DFT results

[PBEsol] Hf3VO8 (space group Immm) (remark: doubtful: the cell and its end members may not have kept one structure): energy of mixing from VO2 and HfO2 in the P42/mnm structure = 70.35 meV/atom